Simulation summary

[r²SCAN] AuLaSi in P63/mmc (remark: metallic, and in good metals electrons carry most of the heat): Pugh ratio (K/G) = 2.05, longitudinal acoustic velocity = 4.26 km s⁻¹, sound velocity vT (shear mode) = 2.32 km s⁻¹, Debye-averaged speed of sound = 2.58 km s⁻¹, characteristic Debye temperature Θ = 269 K, theoretical minimum κL = 0.60 W/mK
[r²SCAN] CuSn4Sr in P21/m (remark: metallic, and in good metals electrons carry most of the heat): Pugh ratio (K/G) = 2.56, longitudinal acoustic velocity = 3.37 km s⁻¹, sound velocity vT (shear mode) = 1.71 km s⁻¹, Debye-averaged speed of sound = 1.91 km s⁻¹, characteristic Debye temperature Θ = 192 K, theoretical minimum κL = 0.43 W/mK
[r²SCAN] Au2Ga2MgSc in P-3m1 (remark: metallic, and in good metals electrons carry most of the heat): Pugh ratio (K/G) = 2.36, longitudinal acoustic velocity = 3.93 km s⁻¹, sound velocity vT (shear mode) = 2.04 km s⁻¹, Debye-averaged speed of sound = 2.29 km s⁻¹, characteristic Debye temperature Θ = 260 K, theoretical minimum κL = 0.65 W/mK
[r²SCAN] CaN2Rh2Sr in P-4m2 (remark: metallic, and in good metals electrons carry most of the heat): Pugh ratio (K/G) = 2.12, longitudinal acoustic velocity = 5.55 km s⁻¹, sound velocity vT (shear mode) = 2.99 km s⁻¹, Debye-averaged speed of sound = 3.33 km s⁻¹, characteristic Debye temperature Θ = 384 K, theoretical minimum κL = 0.96 W/mK
[r²SCAN] Ni6SnY12 in Im-3 (remark: metallic, and in good metals electrons carry most of the heat): Pugh ratio (K/G) = 2.12, longitudinal acoustic velocity = 4.22 km s⁻¹, sound velocity vT (shear mode) = 2.27 km s⁻¹, Debye-averaged speed of sound = 2.53 km s⁻¹, characteristic Debye temperature Θ = 260 K, theoretical minimum κL = 0.58 W/mK
[r²SCAN] Fe3Ru3V2 in R3m (remark: metallic, and in good metals electrons carry most of the heat): Pugh ratio (K/G) = 2.01, longitudinal acoustic velocity = 6.44 km s⁻¹, sound velocity vT (shear mode) = 3.52 km s⁻¹, Debye-averaged speed of sound = 3.93 km s⁻¹, characteristic Debye temperature Θ = 498 K, theoretical minimum κL = 1.4 W/mK
[r²SCAN] Au5Ba2Pd5 in Pmmm (remark: metallic, and in good metals electrons carry most of the heat): Pugh ratio (K/G) = 2.42, longitudinal acoustic velocity = 3.69 km s⁻¹, sound velocity vT (shear mode) = 1.91 km s⁻¹, Debye-averaged speed of sound = 2.13 km s⁻¹, characteristic Debye temperature Θ = 231 K, theoretical minimum κL = 0.55 W/mK
[r²SCAN] Sr3SbO6 in R-3 (remark: metallic, and in good metals electrons carry most of the heat): Pugh ratio (K/G) = 3.01, longitudinal acoustic velocity = 5.25 km s⁻¹, sound velocity vT (shear mode) = 2.52 km s⁻¹, Debye-averaged speed of sound = 2.83 km s⁻¹, characteristic Debye temperature Θ = 331 K, theoretical minimum κL = 0.88 W/mK
[r²SCAN] GeSiO4 in I-4: Pugh ratio (K/G) = 1.12, longitudinal acoustic velocity = 4.55 km s⁻¹, sound velocity vT (shear mode) = 2.91 km s⁻¹, Debye-averaged speed of sound = 3.19 km s⁻¹, characteristic Debye temperature Θ = 383 K, theoretical minimum κL = 0.94 W/mK
[r²SCAN] Li3NbO4 in I4/mmm: Pugh ratio (K/G) = 1.15, longitudinal acoustic velocity = 7.85 km s⁻¹, sound velocity vT (shear mode) = 4.99 km s⁻¹, Debye-averaged speed of sound = 5.48 km s⁻¹, characteristic Debye temperature Θ = 787 K, theoretical minimum κL = 2.3 W/mK
[r²SCAN] Ag6AuSn in Pmm2 (remark: metallic, and in good metals electrons carry most of the heat): Pugh ratio (K/G) = 3.90, longitudinal acoustic velocity = 3.50 km s⁻¹, sound velocity vT (shear mode) = 1.53 km s⁻¹, Debye-averaged speed of sound = 1.73 km s⁻¹, characteristic Debye temperature Θ = 196 K, theoretical minimum κL = 0.53 W/mK
[r²SCAN] GeS4Si in I-4: Pugh ratio (K/G) = 1.43, longitudinal acoustic velocity = 4.37 km s⁻¹, sound velocity vT (shear mode) = 2.63 km s⁻¹, Debye-averaged speed of sound = 2.91 km s⁻¹, characteristic Debye temperature Θ = 303 K, theoretical minimum κL = 0.66 W/mK
[r²SCAN] Ga2MgO4 in Cm: Pugh ratio (K/G) = 2.01, longitudinal acoustic velocity = 7.73 km s⁻¹, sound velocity vT (shear mode) = 4.23 km s⁻¹, Debye-averaged speed of sound = 4.72 km s⁻¹, characteristic Debye temperature Θ = 648 K, theoretical minimum κL = 1.9 W/mK
[r²SCAN+rVV10] CsNpSe3 in Pm-3m (remark: metallic, and in good metals electrons carry most of the heat): Pugh ratio (K/G) = 1.83, longitudinal acoustic velocity = 3.59 km s⁻¹, sound velocity vT (shear mode) = 2.02 km s⁻¹, Debye-averaged speed of sound = 2.24 km s⁻¹, characteristic Debye temperature Θ = 209 K, theoretical minimum κL = 0.41 W/mK
[r²SCAN+rVV10] CuC3NH4I in P-1: Pugh ratio (K/G) = 2.08, longitudinal acoustic velocity = 3.05 km s⁻¹, sound velocity vT (shear mode) = 1.65 km s⁻¹, Debye-averaged speed of sound = 1.84 km s⁻¹, characteristic Debye temperature Θ = 238 K, theoretical minimum κL = 0.66 W/mK
[r²SCAN] EuPd2 in Fd-3m (remark: metallic, and in good metals electrons carry most of the heat): Pugh ratio (K/G) = 2.64, longitudinal acoustic velocity = 3.87 km s⁻¹, sound velocity vT (shear mode) = 1.94 km s⁻¹, Debye-averaged speed of sound = 2.18 km s⁻¹, characteristic Debye temperature Θ = 241 K, theoretical minimum κL = 0.60 W/mK